Calculated properties

* TaW6 (Fmmm): GFN1-xTB (tight binding) wavenumber of the lowest-lying optical phonon at the Brillouin zone centre (negative if imaginary) 46.75 cm^-1
* La2Fe2Zn3Pb (Cmcm): DFT (PBE) atomic volume 21.4 Å^3/atom
* Sc5InN6 (P2/m), +2.4% biaxial strain in the (001) plane, other dimensions held: MACE-MPA-0 (machine-learned potential) energy relative to the unstrained structure 19.46 meV/atom, avg. in-plane stress (+ = tension) 10.57 GPa
* Ga3Al3P5As (Pmm2): DFT (PBE) maximum first-shell bond length around aluminum 2.464 Å
* CaCuV4O12 (P-1), +1.5% biaxial strain in the (001) plane: DFT (PBE) largest atomic spin magnetic moment 0.593 μ_B, energy relative to the unstrained structure 1.011 meV/atom, avg. in-plane stress (+ = tension) 1.022 GPa
* ZnHfSi2O7 (C2): MACE-MPA-0 (machine-learned potential) (remark: without LO-TO splitting) highest-frequency Γ mode without LO–TO splitting 1067 cm^-1
* Li2Nb2O3Te3 (R3): DFT (PBEsol) atomic volume 18.2 Å^3/atom
* rutile-type TaO2, +1% biaxial strain parallel to (001), zero out-of-plane strain: PET-MAD-S 1.6 (machine-learned potential) energy relative to the unstrained structure 3.779 meV/atom, avg. in-plane stress (+ = tension) 5.028 GPa
* WSO6 (P4mm): DFT (PBEsol) theoretical band gap 1.45 eV
* TiTeO4 (Cmmm): SevenNet-l3i5 (machine-learned potential) VRH shear modulus G 77.25 GPa, E_VRH 199.4 GPa, ν_VRH 0.291, polycrystalline longitudinal elastic wave velocity v_l 6.994 km/s, polycrystalline shear wave velocity 3.800 km/s, Debye temperature derived from elastic moduli 545.5 K
* AlN (F-43m): WC (remark: doubtful: it includes the strain energy of another functional's geometry) energy relative to wurtzite 22.30 meV/atom
* GeSSe, two-dimensional (2D) nanosheet, at the lattice parameters of HfSSe: DFT (PBEsol) average nearest-neighbor distance ⟨d_NN⟩ 2.521 Å, separation of the outermost nuclei along the surface normal 2.800 Å, average Ge-site bond length (6 nearest neighbors) 2.534 Å